DFT results

We ran HSE06-D3(BJ)//r2SCAN+rVV10 with a ωB97M-V cluster correction on the etch step (*Si)2(*SiH)Si(NH2) + HF(g) + HF(g) → (*Si)(*SiH)SiF(NH2) + *SiH + HF(g) (HF breaking the Si-Si back bond, with a second HF as the proton's relay) on NH<sub>2</sub>/H-terminated Si(100)-(2×1) (one of each per dimer, all NH<sub>2</sub> on one side of the row) (simulation box with 1.18 nm² in-plane area) (remark: not checked against measurements) and found that its coadsorption energy E<sub>coads</sub> of both reactant molecules (negative = bound) is -1.52 eV, its reaction energy from separated reactants to separated products is -0.80 eV and its energy change on forming the adsorbed products from the separated reactants is -1.15 eV. When the etch step (*O)2Si(OH)2 + H2O(g) + H2O(g) → (*O)Si(OH)3 + *OH + H2O(g) (H2O breaking the Si-O back bond, with a second H2O as the proton's relay; once the site has reacted with 1 H2O) on α-cristobalite SiO<sub>2</sub>(101) surface with 4.9 NH<sub>2</sub> groups per nm² (simulation box with 1.63 nm² in-plane area) is calculated with HSE06-D3(BJ)//r2SCAN+rVV10 (remark: not checked against measurements; the surface is metastable, as it has a lower form), the coadsorption energy E<sub>coads</sub> of both reactant molecules (negative = bound) is -1.07 eV, the reaction energy from separated reactants to separated products is 0.15 eV, the ΔE<sub>rxn</sub> (separated reactants → separated products, best site found) is -0.24 eV and the energy change on forming the adsorbed products from the separated reactants is -0.57 eV. We ran RPBE//r2SCAN+rVV10 on the etch step (*Ge)2(*GeH)Si(OH) + HF(g) + HF(g) → (*Ge)2(*GeH)SiF + HF(g) + H2O(g) (HF replacing OH, with a second HF as the proton's relay) on OH/H-terminated Si<sub>0.5</sub>Ge<sub>0.5</sub>(100) (OH on Si and H on Ge in each dimer, alternating sides of the row) (fourfold-coordinated Si, initially 1.66 Å from O and 2.39/2.39/2.46 Å from its Ge neighbors, 1.66 Å bond dissociates, 1.22 nm² simulation cell) (remark: not checked against measurements; one random arrangement of the alloy) and found that its coadsorption energy E<sub>coads</sub> of both reactant molecules (negative = bound) is -0.66 eV. We ran HSE06-D3(BJ)//r2SCAN+rVV10 on the etch step (*N)SiF3 + HF(g) + H2O(g) → *NH + H2O(g) + SiF4(g) (HF breaking the last Si-N back bond, with H2O as the proton's relay; once the site has reacted with 2 HF) on β-Si3N4(0001) with 6.0 OH and 6.0 NH per nm² (1.50 nm² cell) (remark: not checked against measurements; the adsorbed state has already changed a bond; the reference surface relaxed to a lower form; the surface is metastable, as it has a lower form) and found that its coadsorption energy E<sub>coads</sub> of both reactant molecules (negative = bound) is -1.19 eV. We ran rev-vdW-DF2//r2SCAN+rVV10 on the etch step (*Ge)(*GeH)2Ge(OH) + H2O(g) + H2O(g) → (*Ge)(*GeH)Ge(OH)2 + *GeH2 + H2O(g) (H2O breaking the Ge-Ge chain bond, with a second H2O as the proton's relay) on H-Ge(110) surface with each top Ge atom singly terminated (simulation box with 1.36 nm² in-plane area) (remark: not checked against measurements) and found that its coadsorption energy E<sub>coads</sub> of both reactant molecules (negative = bound) is -0.82 eV, its reaction energy from separated reactants to separated products is 0.94 eV, its energy change on forming the adsorbed products from the separated reactants is 0.66 eV and its desorption energy of the gas-phase product is 0.28 eV. When the etch step *Al + *OH + HF(g) + H2O(g) → *Al-F + H2O(g) + H2O(g) (HF turning OH into H2O, with H2O as the proton's relay) on α-Al<sub>2</sub>O<sub>3</sub>(0001) (hydroxylated, 15.3 μ-OH nm⁻²) (periodic surface cell, 1.37 nm² in area) is calculated with r2SCAN+rVV10 (remark: not checked against measurements), the coadsorption energy of the two molecules before reaction (negative = bound) is -1.39 eV and the overall reaction energy at the most favorable site found, separated reactants to separated products is -0.74 eV. When the etch step (*O)2Si(OH)2 + H2O(g) + H2O(g) → (*O)Si(OH)3 + *OH + H2O(g) (H2O breaking the Si-O back bond, with a second H2O as the proton's relay; once the site has reacted with 1 H2O) on a-Si<sub>2</sub>N<sub>2</sub>O with coverages of 1.7 nm⁻² for NH<sub>2</sub>, 3.4 nm⁻² for OH and 3.4 nm⁻² for NH (Si site, reactant r(Si-O) = 1.61, 1.62, 1.64, 1.65 Å, rupture of the 1.65 Å bond, A<sub>cell</sub> = 1.18 nm²) is calculated with HSE06-D3(BJ)//r2SCAN+rVV10 (remark: not checked against measurements; one patch of a glass that a learned potential made; one site of one small amorphous model; the reference surface relaxed to a lower form; the surface is metastable, as it has a lower form), the coadsorption energy E<sub>coads</sub> of both reactant molecules (negative = bound) is -1.34 eV and the ΔE<sub>rxn</sub> (separated reactants → separated products, best site found) is -0.92 eV. When the etch step *YF2 + *O + HF(g) + H2O(g) → *YF2-F + *O-H + H2O(g) (HF splitting its H-F bond over YF2 and O, with H2O as the proton's relay) on fluorinated (111) surface of bixbyite Y<sub>2</sub>O<sub>3</sub> (9.3 F per nm²) (site Y initially bonded to O at 2.20, 2.22, 2.28, 2.33 Å and F at 2.29, 2.38 Å, 1.94 nm² cell) is calculated with RPBE//r2SCAN+rVV10 (remark: not checked against measurements; the surface has many forms, and lower ones may exist), the coadsorption energy E<sub>coads</sub> of both reactant molecules (negative = bound) is -0.39 eV, the reaction energy from separated reactants to separated products is -1.00 eV, the energy change on forming the adsorbed products from the separated reactants is -1.36 eV and the desorption energy of the gas-phase product is 0.36 eV. We ran r2SCAN+rVV10 on the etch step (*C)SiF3 + HF(g) + H2O(g) → *CH + H2O(g) + SiF4(g) (HF breaking the last Si-C back bond, with H2O as the proton's relay; once the site has reacted with 2 HF) on hydrogen-terminated 4H-SiC(0001) with one Si-H bond per top-layer Si atom (simulation box with 0.98 nm² in-plane area) (remark: not checked against measurements; on the hexagonally stacked one of this polytype's two terraces) and found that its coadsorption energy E<sub>coads</sub> of both reactant molecules (negative = bound) is -0.75 eV.